Calculated properties

Q: What does ωB97X-D3(BJ) give for the vapor-phase ligand metathesis of NbH3F2 with BH3 giving NbH4F and BH2F?
A: The d(Nb-F) for the reacting bond of reactant 1 is 1.85 angstrom, the Mayer bond order of the reacting Nb-F bond in the first reactant is 0.96, the Hirshfeld atomic charge on niobium in reactant 1 is 0.81 e, the length of the reacting B–H bond in the second reactant is 1.20 angstrom, the second-reactant Mayer bond order for the B–H bond that undergoes reaction is 0.98 and the Hirshfeld charge on B in the second reactant is 0.18 e.